Computed values

formula & symmetry & case & functional & result \\
\hline
triclinic FeMn$_{3}$Ni$_{3}$ & P1 & in the unit cell of FeMn$_{3}$Pd$_{3}$ & DFT-r2SCAN & density of states within about 0.4 eV of the Fermi level 0.910 states/eV per atom; largest spin moment on one atom 3.899 μB \\
Al5PtNi2 & I4/mmm & - & EAM (force field) & elastic constant C44 56.66 GPa; Poisson's ratio (Hill average) 0.332; longitudinal speed of sound in a polycrystal 5.140 km/s; transverse speed of sound in a polycrystal 2.576 km/s; elastic Debye temperature 351.7 K \\
orthorhombic Ni$_{2}$PtAl$_{3}$ & Cmmm & - & DFT-PBEsol & energy of formation -0.76 eV per atom \\
rhombohedral Co$_{2}$ZnSn$_{4}$ & R-3m & - & DFT-r2SCAN & volume 19.1 Å³ per atom \\